First-principles data

formula & space group & system & method & remark & result \\
\hline
monoclinic arsenic triselenide & P2$_{1}$/c, no. 14 & Zn at an interstitial site & r²SCAN+rVV10 with HSE06 band edges & a lower state may be missing; such peaks were too low in GaN & emission peak energy for radiative hole capture in charge state 0 0.67 eV \\
ordered Hf$_{0.5}$Zr$_{0.5}$O$_{2}$ & Cmmm, no. 65 & B at the O position, Wyckoff 4j, CN = 2 (Hf) + 1 (Zr), ⟨d⟩ = 2.10 Å & r²SCAN with HSE06 band edges & such peaks were too low in GaN & emission peak energy for radiative hole capture in charge state +3 1.47 eV \\